We ran r²SCAN+rVV10 on Cs2AuCrBr6 [I4/mmm] and found that its formation energy is -1.3 eV/atom.
We ran DFT (PBE) on magnesium ditelluride (MgTe2) [Pnnm, #58] and found that its density is 5.00 g/cm³, its energy above competing phases is 44 meV/atom and its cohesive energy is 2.65 eV/atom.